rev-vdW-DF2 predicts that CH2COH on the (111) surface of rhodium has an adsorbate net charge from Bader charge analysis of -0.12 e, a change in work function due to adsorption of one adsorbate per 1.01 nm² of -0.16 eV and a highest harmonic wavenumber of the adsorbate of 3381 cm-1.
r²SCAN+rVV10 predicts that thiophene adsorbed on Si(100)-(2×1), with one OH and one H on each dimer, and every OH on the same side of the row (coverage 0.85 per nm², intact) has a Q_Bader(adsorbate), net of 0.03 e and an adsorption-induced change in vacuum level, ΔE_vac of -0.22 eV.